{"compound": "Ba2ZnBi2", "space_group": "C2/c", "system": "Sb substituting for Zn, 1 in 6", "method": "r2SCAN", "total spin magnetic moment of the cell [μB]": 1, "largest single-site spin moment (m_max) [μB]": 0.222}
{"compound": "calcium metagermanate perovskite (100) surface", "space_group": "Pnma", "system": "8.0 Å film", "method": "HSE06", "E_vac − E_CBM [eV]": 3.7}
{"compound": "ordered AlP0.5As0.5", "space_group": "C2/m", "system": "neutral As vacancy, 32-atom cell", "method": "PBEsol", "near-Fermi-level density of states (DOS, window half-width ≈ 0.4 eV) [states/eV per atom]": 0.161}
{"compound": "PbReF6", "space_group": "R-3", "method": "PBEsol", "remark": "doubtful: it relaxed to a cell whose proportions differ from the given one's by over 8%", "largest single-site spin moment (m_max) [μB]": 1.700}
{"compound": "SnAuSb", "space_group": "F-43m", "method": "r²SCAN+D3(BJ)", "near-Fermi-level density of states (DOS, window half-width ≈ 0.4 eV) [states/eV per atom]": 0.346}
{"compound": "LuNi", "system": "(010) film, about 8 Å thick, with La for the outermost Lu", "method": "PBEsol", "work function φ [eV]": 3.0}
{"compound": "Ga3PSb2", "space_group": "P3m1", "system": "Ge-for-Ga substitution (next to 1 P and 3 Sb), 8.33% Ge", "method": "PBEsol", "lattice parameter a [Å]": 4.194, "cell parameter along the c axis [Å]": 10.20, "doped-site bond distance d_avg, averaged over the 4 nearest neighbours [Å]": 2.575, "relative variation of the volume per atom [%]": 0.908}
{"compound": "Al2Zn2Y", "space_group": "I4/mmm", "system": "In-for-Al substitution, 25% In", "method": "HSE06", "near-Fermi-level density of states (DOS, window half-width ≈ 0.4 eV) [states/eV per atom]": 0.217}
{"compound": "TeP2O6F2", "space_group": "P-3", "method": "HLE16", "hole effective mass (harmonic mean over directions) [m0]": 2.858}
{"compound": "y-yttrium disilicate", "system": "Ti-for-Y substitution, 1 in 8", "method": "r2SCAN", "substitution energy [eV]": 3.3}
{"compound": "ordered ZnS0.5Se0.5", "space_group": "Pmm2", "system": "Te-for-S substitution (site 1 of 3), 1 in 6", "method": "HSE06", "computed widest gap in the density of states around EF [eV]": 2.588, "computed occupied-unoccupied gap [eV]": 2.588}
{"compound": "LaBaNO (010) surface", "space_group": "Pca21", "system": "8.6 Å film", "method": "r²SCAN+rVV10", "E_vac − E_CBM [eV]": 0.9}
{"compound": "Sc6SiSe3S2 (010) surface", "space_group": "C2/m", "system": "16.8 Å film", "method": "HSE06", "work function φ [eV]": 2.7}
{"compound": "GaPtMo6", "space_group": "Pm-3", "system": "neutral antisite Ga on the Mo sublattice, 32-atom cell", "method": "r2SCAN", "mean outward displacement of first-shell atoms from the defect site [Å]": 0.019, "maximum displacement of a host atom from its unrelaxed position [Å]": 0.058}
{"compound": "Ca2ZrPbO6", "space_group": "R3", "system": "neutral Pb-on-Ca antisite (site 1 of 2), 40-atom cell", "method": "HISS", "computed widest gap in the density of states around EF [eV]": 3.589, "computed occupied-unoccupied gap [eV]": 3.589}
{"compound": "SnGe11", "space_group": "P1", "system": "Sb-for-Ge substitution (site 9 of 11), 1 in 33", "method": "optPBE-vdW", "remark": "doubtful: it includes the strain energy of another functional's geometry", "substitution energy [eV]": 0.6}
{"compound": "PtMoHf2", "space_group": "P4/mmm", "system": "Zr-for-Hf substitution, 1 in 16", "method": "r2SCAN", "near-Fermi-level density of states (DOS, window half-width ≈ 0.4 eV) [states/eV per atom]": 0.618}
{"compound": "ordered CuIn0.5Ga0.5SeTe", "space_group": "C2", "method": "vdW-DF2", "computed occupied-unoccupied gap [eV]": 0.027}
{"compound": "AgAuPdSc", "space_group": "I-4m2", "system": "neutral antisite Ag on the Sc sublattice, 32-atom cell, from the pure elements", "method": "PBEsol", "E_form [eV]": 2.1}
{"compound": "Ti5Al2C3", "space_group": "R-3m", "method": "HSE06", "near-Fermi-level density of states (DOS, window half-width ≈ 0.4 eV) [states/eV per atom]": 0.250}
{"compound": "Zn4Hg2SeTe5", "space_group": "Cm", "method": "r2SCAN", "lattice parameter a [Å]": 14.52, "unit cell dimension b [Å]": 4.379, "cell parameter along the c axis [Å]": 12.43}
{"compound": "W3NbSe8", "space_group": "Imm2", "system": "Fe-for-W substitution (site 1 of 2), 1 in 6", "method": "r2SCAN", "remark": "doubtful: it includes the strain energy of another functional's geometry", "substitution energy [eV]": 1.3}
{"compound": "RhIrGe4 (110) surface", "space_group": "I41/amd", "system": "6.2 Å film", "method": "r2SCAN", "surface energy [J/m²]": 1.1}
{"compound": "HfGeO4 (hafnium germanate)", "space_group": "I41/a", "system": "Au-for-Ge substitution, 1 in 4", "method": "PBEsol", "total spin magnetic moment of the cell [μB]": 1, "largest single-site spin moment (m_max) [μB]": 0.322}
{"compound": "La2CrAl3", "space_group": "P63/mmc", "system": "(10-10) surface, 4.9 Å film", "method": "r2SCAN", "average distance from each atom to its closest neighbor [Å]": 2.888, "slab thickness between the outermost nuclei [Å]": 3.682, "shortest interatomic distance [Å]": 2.664}
{"compound": "Pb2RuNaO6 (001) surface", "space_group": "P21/c", "system": "16.1 Å film", "method": "PBEsol+DMFT", "highest long-lived on-site d-electron moment in the paramagnetic (PM) phase [μB]": 1.223, "max. instantaneous d moment [μB]": 1.938}
{"compound": "RuV7 (100) surface", "space_group": "I4/mmm", "system": "8.4 Å film", "method": "HSE06", "work function φ [eV]": 4.8}
{"compound": "MnAu2Zn", "space_group": "Fm-3m", "method": "MS2", "near-Fermi-level density of states (DOS, window half-width ≈ 0.4 eV) [states/eV per atom]": 0.382, "spin polarization P close to the Fermi level [%]": -25.72, "largest single-site spin moment (m_max) [μB]": 3.877}
{"compound": "Ni2Ti (10-10) surface", "space_group": "P63/mmc", "system": "12.2 Å film", "method": "r2SCAN", "average distance from each atom to its closest neighbor [Å]": 2.427, "slab thickness between the outermost nuclei [Å]": 10.97, "shortest interatomic distance [Å]": 2.226}
{"compound": "MnSc2S4", "space_group": "I41/amd", "system": "In-for-Sc substitution, 1 in 8", "method": "r²SCAN-L", "remark": "not the ground state; doubtful: it includes the strain energy of another functional's geometry", "substitution energy [eV]": 3.6}
{"compound": "Ga4Co3", "space_group": "C2/m", "method": "r2SCAN", "mean atomic volume [A^3/atom]": 13}
{"compound": "ordered Ga0.5Al0.5Sb", "space_group": "I-42d", "method": "PET-OMAD-S+D3(BJ) (machine-learned potential)", "lowest zone-center optical phonon frequency (negative if imaginary) [cm^-1]": 55.67}